First-principles data

freestanding Hf0.5Zr0.5O2 membrane with (001) faces and 3 cation layers, derived from the polar oIII polymorph (Pca2_1), polarization along c, alternating Hf and Zr planes, 1×2 supercell, 1 O²⁻ moved from the negative to the positive surface per 53 Å² cell
functional: r2SCAN on r2SCAN+rVV10 geometries
remark: not checked against measurements; the bare film is only metastable; it may have no barrier to the lower form; only metastable
per-pair energy of adding charges to the surfaces of the bare film (negative means energetically favourable): -2.027 eV

freestanding ZrO2 membrane with (011) faces and 8 cation layers, derived from the polar oIII polymorph (Pca2_1), c as the polar axis, biaxial strain of -3%, OH⁻/H⁺ adsorbed on the positive/negative polar surfaces, 1 each per 36 Å²
functional: PBEsol on r2SCAN+rVV10 geometries
remark: not checked against measurements; the bare film is only metastable; it may have no barrier to the lower form; only metastable
H2O uptake energy of the bare film, normalised to the number of charge pairs placed on its faces (negative if favourable): -4.089 eV

freestanding HfO2 membrane with (011) faces and 8 cation layers, derived from the polar oIII polymorph (Pca2_1), c as polar axis, F⁻ bound to the positive polar surface and F on O sites of the negative one, areal density 2 per 37 Å² each
functional: r2SCAN+rVV10
remark: not checked against measurements; includes the effect of the field from its faces' net charge; the bare film is only metastable; it may have no barrier to the lower form; only metastable
ΔE per added surface charge pair vs. the bare slab (HF consumed, H2O released, ΔE < 0 is favorable): -2.778 eV